Computed values

With PET-MAD-S 1.6 (machine-learned potential), we obtain for a two-dimensional structure of Al2BN3 (remark: doubtful: the cell and its end members may not have kept one structure) a mixing energy relative to isostructural BN and AlN sheets of 85.02 meV per atom.